Computed values

Compound & Space group & Theory & Result \\
\hline
C$_2$H$_4$F$_2$O$_6$Pb$_2$S$_2$ & C2/c, #15 & r²SCAN+rVV10 & elastic constant (C11) 85.9 GPa; elastic constant (C12) 46.1 GPa; elastic constant (C13) 54.6 GPa; elastic constant (C22) 63.5 GPa; elastic constant (C23) 29.4 GPa; elastic constant (C33) 66.5 GPa \\
Hf$_2$Ni$_2$Cu intermetallic & P4/mbm, #127 & DFT (r2SCAN) & plasma frequency 4.33 eV; rms Fermi velocity 4.18 ×10⁵ m/s; resistivity times mean free path 11.6 ×10⁻¹⁶ Ω m²; lowest plasma frequency 3.80 eV; highest plasma frequency 5.23 eV; resistivity times mean free path along best axis 8.13 ×10⁻¹⁶ Ω m² \\